BaPdGe(001) in P213, d_slab = 13.5 Å by PET-OMat-S (machine-learned potential) => E_surf 0.66 J/m^2
Fe2Co(001) in Fmmm, d_slab = 5.9 Å by r2SCAN (remark: doubtful: it includes the strain energy of another functional's geometry) => E_surf 2.66 J/m^2
Cu2GeSTe2 in Cm, neutral Cu on the Ge site, 30-atom supercell, referenced to the pure elements by PET-OMat-S (machine-learned potential) => energy of formation 0.32 eV
CsNa2Bi in P-3m1, neutral Bi vacancy, 32-atom supercell by r2SCAN => average outward breathing displacement of the defect's nearest neighbours 0.080 Å, largest displacement of a host atom 0.332 Å
MgCd2SeTe2 in P3m1, Sb substituting for Te (site 4 of 4), 1 in 12 by HSE12 => calculated ε(lowest unoccupied) − ε(highest occupied) 0.000 eV
VCr3 in P4/mmm, Nb substituting for V, 1 in 8 by N12 (remark: doubtful: it includes the strain energy of another functional's geometry) => ΔE_sub 0.77 eV
Ti4V2C3N3 in P3m1, neutral C self-interstitial, 48-atom supercell by HSE06 => average DOS within approximately ±0.4 eV of the Fermi level 0.303 states/eV per atom
Sc2Pd2Pb in P4/mbm by SevenNet-0 (machine-learned potential) => Hill-averaged shear modulus G_H 20.78 GPa, modulus of elasticity (Hill average) 58.16 GPa, C11 123.7 GPa, C12 94.37 GPa, C13 79.58 GPa, C33 117.1 GPa
Fe4CoAl2(0001) in R-3m, d_slab = 5.8 Å by vdW-DF2 => work function Φ 4.73 eV
Pd3AuSn, (001)-oriented slab, ca. 9 Å thick, in the ordered crystal's own setting by PBEsol => average DOS within approximately ±0.2 eV of the Fermi level 0.486 states/eV per atom
Ba2PdSe(11-20) in R-3m, d_slab = 9.1 Å by LDA => E_vac − E_CBM 2.86 eV
Bi4SeTe5 in Imm2 by r2SCAN => atomic volume 33.2 Å3/atom
Ta4SnC2As in P-6m2, neutral Sn on the As site, 32-atom supercell by HSE06 => average DOS within approximately ±0.4 eV of the Fermi level 0.327 states/eV per atom
Fe5CoAl6 in Cmmm by MS-PBEl => average DOS within approximately ±0.4 eV of the Fermi level 0.622 states/eV per atom, spin polarization around the Fermi energy -15.90 %, maximum site-projected spin moment 1.175 μB
Ir5In3 in Cmmm, neutral Ir vacancy (site 2 of 3), supercell size: 32 atoms, chemical potential limit: In-rich by PBEsol => energy of formation 0.62 eV
Zr2VCo3 in P63/mmc by HSE06 (remark: doubtful: it includes the strain energy of another functional's geometry) => E_f 0.01 eV atom⁻¹
zinc blende ZnS, Rh replacing Zn, 6.25% Rh substitution by HISS => calculated largest energy gap near the Fermi level 2.836 eV, calculated ε(lowest unoccupied) − ε(highest occupied) 2.836 eV, net spin magnetisation per cell 3 μB, maximum site-projected spin moment 1.996 μB [experiment: undoped ZnS (β, F-43m): band gap = 3.54 eV (300 K)]
BeZnCuGaS4 in I-4 by HSE06 => E_f -0.88 eV atom⁻¹
Hf4ZrS8Te2, Cl replacing S (site 2 of 4) in a sheet, 1/24 substitution by r2SCAN => unit-cell edge length a 3.723 Å, lattice constant b 32.06 Å, thickness d from the bottommost to the topmost atom 4.119 Å, average of the 3 shortest interatomic distances from the doping site 2.727 Å, change in the in-plane area per atom -0.333 %
TiAuZnGa in Pmmm, neutral Zn-on-Ga antisite, 32-atom cell by PBEsol => average DOS within approximately ±0.4 eV of the Fermi level 0.625 states/eV per atom
ScZn2Ga2 in I4/mmm by HSE06 => average DOS within approximately ±0.4 eV of the Fermi level 0.200 states/eV per atom
Sc2ZrN3(001) in Immm, d_slab = 9.5 Å by HSE12s => work function Φ 2.31 eV
GaAl4P4Sb in C2 by GW (G0W0 from r²SCAN) => calculated bandgap 1.47 eV
IST (In3SbTe2) in P-3m1, Se replacing Te, 1/8 substitution by r²SCAN+D4+SOC => average DOS within approximately ±0.4 eV of the Fermi level 0.311 states/eV per atom
La2HfRh4Ge3 in P-4m2 by r²SCAN+SOC => average DOS within approximately ±0.4 eV of the Fermi level 0.547 states/eV per atom
LiZn2GaO4 in I-42m, neutral Li on the Zn site, 32-atom supercell, referenced to the pure elements by r2SCAN => energy of formation 1.21 eV
HfPd4In3 in I4/mmm by r2SCAN => average DOS within approximately ±0.2 eV of the Fermi level 0.245 states/eV per atom
Sn4SiGe3 in Pmm2 by revTPSS => average DOS within approximately ±0.4 eV of the Fermi level 0.136 states/eV per atom
Fe14CoSi in Cmmm by PBEsol+DMFT => largest persistent d-electron local moment in the paramagnet 2.048 μB, maximum equal-time d-shell moment 2.477 μB
Au3In4 in I-43d, neutral In on the Au site, 28-atom supercell by vdW-DF-C09 => average DOS within approximately ±0.4 eV of the Fermi level 0.342 states/eV per atom
MgBePbGeP4 in I-4 by PET-OMat-S (machine-learned potential) => atomic volume 21.9 Å3/atom
In2TaNbN4 in P-6m2, neutral In vacancy, 32-atom supercell, referenced to the pure elements by PET-OMAD-S (machine-learned potential) => energy of formation -1.11 eV